hydroxylated monoclinic HfO2(-111), with 2.3 terminal OH and 2.3 bridging OH per nm², surface Hf atom (bonded to 6 O, and to O of the adsorbate; 1.5 Å below the adsorbate-free surface's top heavy atom) beside the adsorbed product of the step O-AlMe(OiPr)* + H2O → O-Al(OH)(OiPr)* + CH4 (earlier: AlMe2(OiPr) monomer binds at O-H and loses Me as CH4), coverage 0.76 per nm²; r²SCAN ΔSCF on r²SCAN+rVV10 geometries (remark: its lab check passed, but had no case like this; the product may have lower forms; less sure for a transition metal in a compound); core-level Hf 4f7/2 binding-energy shift (relative to the substrate's own line) 0.23 eV; initial-state part of the Hf 4f7/2 shift (relative to the substrate's own line) 0.15 eV; final-state (screening) part of the Hf 4f7/2 shift (relative to the substrate's own line) 0.08 eV